crystal; case; functional; remark; result
aqueous cleavage of the Si-C bond of Si(OH)3-CH2SiH3 (a cluster model of SiC or SiCO) by water (helped by ethylenediamine); 3 extra explicit H2O, [etchant] = 1 M, associative pathway; LC-ωPBE-D3(BJ)/SMD//B3LYP-D4; "this method missed its lab check; the change with temperature is unreliable"; decadic logarithm of the Eyring–Polanyi rate per bond in s⁻¹ at 80 °C with etchant at 1 mol dm⁻³ -7.9
wurtzite AlN with Ca on 12.5% of the cation sites and Si on 12.5% of the cation sites; stress-free, one quasi-random Al36Ca6Si6N48 cell, single domain; LDA; not checked against measurements; "piezoelectric coefficient e33 1.57 C m⁻²; piezoelectric coefficient e31 -0.59 C m⁻²; piezoelectric coefficient e15 -0.41 C m⁻²; e31,f -1.17 C m⁻²"
the gas-phase oxygen transfer WOCl4 + CO → WCl4 + CO2; -; transition-state theory with Eckart tunneling on CCSD(T)//ωB97X-D3(BJ); "the same calculation in ωB97M-V missed its lab check on rates; part of the path wasn't followed, so the barrier may be higher; needs a change of spin, so may be far slower; a far lower saddle may exist; strong spin-orbit coupling is left out; its basis overbinds saddles with such heavy atoms, so the barrier is probably too low"; "log10 of the singlet-channel high-pressure limiting rate coefficient in cm³ molecule⁻¹ s⁻¹ at 100 °C -38.1; log10 of the singlet-channel high-pressure limiting rate coefficient in cm³ molecule⁻¹ s⁻¹ at 200 °C -32.9; log10 of the singlet-channel high-pressure limiting rate coefficient in cm³ molecule⁻¹ s⁻¹ at 300 °C -29.5; log10 of the singlet-channel high-pressure limiting rate coefficient in cm³ molecule⁻¹ s⁻¹ at 400 °C -27.1"
free pair of neutral argon and yttrium atoms; lowest state found, impact parameter b = 0, vs. E_cm; scalar-relativistic MP2; not checked against measurements; "distance of closest approach at 1000 eV 0.547 Å; distance of closest approach at 3000 eV 0.374 Å"